Simulation summary

According to HSE06 hybrid DFT, Pt on Ga's site in zinc-blende GaP in F-43m (net spin 0 μB at charge -1 and 1 μB at charge -2) (remark: the spin is unsure; a lower electronic state was found; the carrier changes its orbital on the way; such barriers missed their lab check, and real ones can be far lower) has an electron capture barrier Eb (classical, CCD, initial charge state q = -1) of 0.58 eV and a Marcus barrier height for electron trapping at the defect with charge -1 of 0.23 eV.
According to RPBE on r2SCAN geometries, one impact of a neutral 25 eV H atom on single layer of WSe2 (incident along the normal, on a line that passes 0.51 Å from Se at the top and 1.48 Å from W 1.7 Å below the top, slab at 0 K, at the moment of the greatest force on the projectile) (remark: not checked against measurements; the pseudopotentials make the closest collision's repulsion too low; one trajectory, not a mean) has a potential energy U, with U = 0 for the slab at rest and the projectile infinitely far away of 23.92 eV.
At the rev-vdW-DF2 level, WS2 in P63/mmc (2H polytype, in tension along [10-10], other stresses relaxed) shows a true stress at 30% elongation of 27.6 GPa and a true stress at 32.5% elongation of 26.3 GPa.
According to r2SCAN ΔSCF on r2SCAN+rVV10 geometries, a surface Cu atom (bonded to 9 Cu, and to Si of the adsorbate; level with the adsorbate-free surface's top heavy atom; one of 2 alike) beside the adsorbed product of the step SiH3* → SiH2* + H* (earlier: SiH4 dissociates at its bond to H) on bare Cu(111) surface (coverage 1.14 per nm²) (remark: its lab check passed, but had no case like this; the product may have lower forms) has a Cu 2p3/2 core-level binding energy relative to EF (calibrated against one experimental peak) of 933.02 eV, a Cu 2p3/2 BE shift from the substrate signal of 0.21 eV, a Cu 2p3/2 CLS in the initial-state approximation, relative to the substrate peak of 0.32 eV and a final-state contribution to the Cu 2p3/2 core-level shift relative to the substrate peak of -0.11 eV.
At the DD-r2SCAN level, nitrogen in an interstitial position (N_i) in hafnium zirconate in No. 7 (net spin 0 μB at charge +5 and 1 μB at charge +4, in a metastable form at charge +5) (remark: a lower electronic state was found; one charge is never the lowest (negative U); an unsure charge correction; the carrier changes its orbital on the way; a lower structure may be missing; the host also self-traps holes; such barriers missed their lab check, and real ones can be far lower) shows a ΔEb for hole capture, q = +4 (classical, from potential energy curves along the configuration coordinate) of 0.26 eV and a Marcus activation energy for hole capture by the defect in charge state +4 of 0.20 eV.
At the binary-encounter-Bethe (BEB) theory on G0W0 levels//ωB97X-D3(BJ) level, gaseous TaF3Cl2 (name: dichlorotrifluorotantalum) (remark: not checked against measurements) shows a maximum total ionisation cross section by electron impact of 13.3 Å² and an electron energy at which the ionization cross section peaks of 90 eV.
According to PBE0-D3(BJ)//ωB97X-D3(BJ), the gas-phase dissociative electron attachment e⁻ + Ti(GeH3)(NMe2)3 → Ti(GeH3)(NMe2)2⁻ + NMe2 (remark: not checked against measurements) has a thermodynamic energy threshold E_thr at 0 K of 2.56 eV.
At the r2SCAN + T-matrix and Boltzmann transport level, magnesium in an interstitial position (Mg_i) in zinc-blende gallium(III) antimonide (charge +2, no free-carrier scattering, 1e20 defects/cm³) (remark: this method missed its lab check on dopants that give free carriers; the defect's scattering is probably a little low) shows a lattice thermal conductivity at room temperature with defect scattering from force-constant changes only (defect mass neglected) of 29.4 W m-1 K-1.
According to r2SCAN meta-GGA, vacancy-assisted calcium migration in cubic ScAl in No. 221 (starting from Ca on Al's site and a vacancy of Al, whose lowest pair has Ca moved to Sc's site) has a QTAIM charge of Ca in the ground-state configuration of 1.16 e, a m_Ca, lowest-energy state of 0.04 μB, a relaxation volume in the lowest-energy state of 18.9 Å^3, a d_min(Ca-Al) in the lowest-energy configuration of 2.95 angstrom and a d_min(Ca-Sc) in the lowest-energy configuration of 3.18 angstrom.
According to ωB97M-V//r2SCAN+rVV10, the ligand transfer Cl* + Htfac → tfac* + HCl (tfac = trifluoroacetylacetonate), which hands tfac to a top Hf atom (originally bonded to 4 O and 3 Cl) on chlorinated monoclinic HfO2(-111), with 9.2 Cl per nm² (1.31 nm² cell) (remark: r2SCAN+rVV10 missed its lab check on barriers; a higher saddle may lie on the way; a lower path may exist; includes the strain of a crowded layer) has an Ea from the adsorbed state of 1.55 eV, a relative energy of the transition state, with the separated reactants as zero of 0.93 eV and an effective barrier including desorption, defined as the largest rise from any state to a later state of 1.55 eV.
At the transition-state theory on PBEsol with r2SCAN+rVV10's prefactor level, a single manganese adatom at an A-type step, with its square microfacet, on Zn(0001) (remark: the same calculation in r2SCAN+rVV10 missed its lab check on barriers; the adatom is metastable, as it's lower once it enters or rearranges the surface; the prefactor is assumed, and may be tenfold off; only a scale, as the barrier is under 3 kT) shows a rate constant k(400 °C) per path for terrace hops of 1.6e+11 s⁻¹.
According to HSE06 hybrid DFT, Pt on Si's site next to interstitial C in diamond cubic Si in Fd-3m (net spin 1 μB at charge +1 and 0 μB at charge 0, in a metastable form at charge +1) (remark: the same atoms are lower as another defect; the spin is unsure; such energies were too low in their lab check) has an Eem for electron capture at q = +1 (vertical, if radiative) of 0.91 eV, a vertical photoionization energy for electron emission from charge state 0 of 1.13 eV and a vertical photoionisation energy for hole release from charge state +1 of 0.23 eV.
At the r2SCAN+rVV10//rev-vdW-DF2 level, O* on EtCp-precovered Rh(211) (1.7 EtCp/nm²) (1.78 nm² cell) (remark: the same calculation in rev-vdW-DF2 missed its lab check on clean surfaces; the slab's lower magnetic state isn't used; the clean surface's cell may differ in width) shows a coverage-induced change in adsorption energy from the clean surface (positive if weaker) of -0.15 eV.
At the HSE06 hybrid DFT level, manganese incorporated on the lanthanum sublattice (Mn_La) in hexagonal lanthanum(III) oxide (charge +2, spin 1, about C3v symmetry, nucleus: La with 7 O at 2.32 to 2.85 Å, 3.43 Å from the atom with the most spin, mean of 3 alike) shows a net unpaired spin inside the atomic Voronoi polyhedron of 0.003 electrons, a spin-up minus spin-down s occupation in the atom's PAW sphere of 0.001 electrons, a PAW-sphere p spin population of the atom of 0.002 electrons and a d-orbital spin population in the atom's PAW sphere of 0.001 electrons.
According to HSE06 hybrid DFT, molybdenum incorporated on the titanium sublattice (Mo_Ti) in rutile titania in No. 136 (charge 0, spin 1, about C2h symmetry, nucleus: Ti with 6 O at 1.93 to 1.98 Å, 3.58 Å from the atom with the most spin, mean of 2 alike) (remark: hardly checked against measurements for such a metal) has an isotropic HFCC of titanium-47 of -1.15 MHz and an A_dip(⁴⁷Ti) (A∥ = A_iso + 2A_dip) of -0.28 MHz.
According to LAK on r2SCAN geometries, a Zn atom (bonded to 4 O at 1.90 to 2.07 Å) in amorphous indium-zinc oxide (5:1 In:Zn) (defect-free, quenched sample 3) (remark: such values missed their lab check; a learned potential made the glass; the sign means little, as η is near 1) has a ⁶⁷Zn NMR quadrupolar coupling parameter C_Q of -18.6 MHz.
At the r2SCAN+rVV10 level, the band of the C-C stretch of CH3 bonded to C (mixed with the N-C stretch of CH2 bonded to C and N; rock of CH3 bonded to C; the lower in wavenumber of 2 such; 3 modes per cell) at the reacting site after the step N-H* + Hf(NEtMe)4 → N-Hf(NEtMe)3* + HNEtMe on AlN(10-10) fully covered with Al–NH2 and N–H groups (one adsorbate per top-layer Al or N) (0.9 nm² cell) (remark: the product may have lower forms) shows a mean length of the bonds involved in the stretch of 1.527 angstrom.
According to RPBE//rev-vdW-DF2, H2* → 2 H* on the (110) facet of Al3Ti, Al-terminated and precovered with 11.4 Cl per nm² (1.4 nm² cell) (remark: not checked against measurements; the surface itself rearranges; an adsorbed state may be short-lived; the layer rearranges into a lower form than its reference; the layer has a lower arrangement that the search missed; may include a further rebuilding of the surface) has an energy change of the surface reaction, each species adsorbed on its own of -0.26 eV.
According to HSE06 on r2SCAN geometries, orthorhombic disilicon dinitride oxide in No. 36 (sinoite structure, axes c < b < a, in tension along [100], other stresses relaxed) (remark: the same calculation in r2SCAN missed its lab check; in r2SCAN an instability sets in before the peak) has a theoretical tensile strength (estimated at the strain of the r2SCAN stress peak) of 78.7 GPa.
According to LAK with a full core hole on r2SCAN geometries, an O atom (neighbours Ga at 1.91 Å (which has 5 O), In at 2.07 Å (5 O), In at 2.12 Å (5 O); 2.42 Å from the defect) at an O vacancy (charge +2; the missing O was bonded to 3 In and 1 Zn; nearest metals In at 2.2 Å, In at 2.3 Å, In at 2.6 Å, Zn at 2.7 Å and Ga at 3.1 Å) in a-InGaZnO4 model prepared by cooling at 3 K/ps (remark: such values missed their lab check; a learned potential made the glass) has an O K-edge NEXAFS onset shift referenced to the same atom without the defect of -0.23 eV and an O K-edge XAS centroid shift vs. the same atom in the defect-free structure of -0.25 eV.
At the level of a collision-limit estimate on ωB97M(2)//PBE0-D3(BJ), the gas-phase reaction YCl3(thf) → YCl3 + THF (thf: tetrahydrofuran) (remark: not checked against measurements) shows a log10 of the upper-bound first-order rate constant (s⁻¹) in the high-pressure limit at 200 °C of 0.8.
According to rev-vdW-DF2, the band of the Ge-N stretch of N bonded to two C and Ge (one mode per cell) at the reacting site after the step Hf(NMe2)4 → Hf(NMe2)3* + NMe2* on bare Ge(100), with buckled dimers (p(2×2)) (1.3 nm² cell) (remark: not checked against measurements; the product may have lower forms) has an absolute IR intensity A per cell (E-field perpendicular to the surface) of 1.7 km/mol.
According to r2SCAN meta-GGA, an additional F atom in a-WSi2 (in one cell, at the most stable site, with nearby atoms Si 1.65, Si 2.71, Si 2.72 Å away) (remark: a most stable site has a host atom moved to another place, and a lower one may have been missed; a learned potential made the glass) has a q_Bader(F) of -0.91 e, an estimated partial volume per F atom of 8.9 Å^3 and a maximum atomic displacement in the host (occurring for Si) of 2.62 angstrom.
At the RPBE//r2SCAN+rVV10 level, the removal of one surface atom as AsBr3(g) on initially unpassivated GaAs(110) with bromine adsorbed to an areal density of 5.9 atoms/nm² (1.35 nm² cell) (remark: not checked against measurements; a rebuilt layer, which a real surface needn't reach; an upper bound) shows a ΔE_rem (minimum over sites found, any ligands supplied by the surface) of 2.29 eV.
According to r2SCAN+rVV10, an isolated slab with 8 metal-atom layers built from bulk ferroelectric Pca21 ZrO2 in the (011) orientation (polar axis c, at -3% biaxial strain, with 1 × (OH⁻ added on the positive face and H⁺ added on the negative face) per 36 Å² cell) (remark: not checked against measurements; the bare film is only metastable; it may have no barrier to the lower form; only metastable) has a ΔE per surface charge pair added by H2O uptake, vs. the bare slab (negative if favorable) of -4.340 eV.
According to r2SCAN meta-GGA, cubic SrTiO3 (Pm-3m) containing 1.0×10²¹ cm⁻³ substitutional Nb on Ti sites (6.25% site fraction) (periodic array of neutral dopants, at the undoped r2SCAN lattice) (remark: the same calculation in HSE06 missed its lab check; forms that distort the whole host were lower) has a spin–orbit coupling (SOC) correction to the optical mass for rigid-band filling of the pure host to the same electron density of 1 %.
According to r2SCAN+rVV10, a bilayer of H-WSTe (S-W-Te from the bottom) with its upper layer shifted 7/12 of the cell's long diagonal from AbA AcA stacking (sites lettered from the bottom, anions in capitals, AbA BaB is at 1/3) (remark: not checked against measurements; rough, as the gap is nearly or fully closed) has a ΔE relative to AbA BaB stacking of 28.67 meV per unit cell, a distance from the top atomic plane of the lower layer to the bottom atomic plane of the upper layer of 3.479 angstrom and an electrostatic potential step Δφ across the slab (vacuum above minus below) of 2702.0 mV.
At the PBE0-D3(BJ)/SMD//B3LYP-D4 level, F⁻ attack on a SiH2(GeH3)-GeH3 cluster representing SiGe with Si–Ge bond rupture in aqueous medium (2 further explicit waters, etchant at 1 mol/L, associative path) (remark: this method missed its lab check) shows a relative Gibbs energy of the post-reaction complex (25 °C, separated reactants as zero) of -6.3 kJ mol⁻¹.
At the BEEF-vdW on rev-vdW-DF2 geometries level, an ordered monolayer of the thiol C7H8S (R-SH → RS* + ½ H2, R = benzyl) on clean platinum (111) surface (4.28 molecules per nm², 2 per cell) (remark: this kind of calculation missed its lab check; such changes were mostly too negative) shows a coating-induced work function change of -2.04 eV.
According to DD-PBE0 on HSE06 geometries, nitrogen incorporated on the oxygen sublattice paired with nitrogen incorporated on the oxygen sublattice (N_O–N_O) in cubic yttrium(III) oxide (charge -1, spin 1/2, about C2 symmetry, nucleus: N with 4 Y at 2.25 to 2.35 Å, part of the defect and with the most spin, mean of 2 alike) (remark: this charge is never the stable one) has a ¹⁴N isotropic hyperfine coupling constant of 18.7 MHz, a ¹⁴N anisotropic hyperfine constant b (A∥ = a + 2b) of 21.8 MHz, a quadrupolar coupling constant CQ for nitrogen-14 of 3.73 MHz and a net unpaired spin inside the atomic Voronoi polyhedron of 0.476 electrons.
According to optB88-vdW//rev-vdW-DF2, atomic Cl adsorbed on Si-terminated CoSi2(111) precovered with 3.4 (EtCp) per nm² (1.49 nm² cell) (remark: the same calculation in rev-vdW-DF2 missed its lab check on clean surfaces; the layer rearranges into a lower form than its reference) has an E_ads (negative if bound) of -2.94 eV.
At the r2SCAN meta-GGA level, interstitial He in RuSi in Pm-3m (under 1 bar of He, if no compound forms) (remark: not checked against measurements) shows a log₁₀ ceq (dissolved He atoms per host atom, T = 100 °C) of -89.2, a log₁₀ ceq (dissolved He atoms per host atom, T = 400 °C) of -52.1 and a log₁₀ ceq (dissolved He atoms per host atom, T = 800 °C) of -34.9.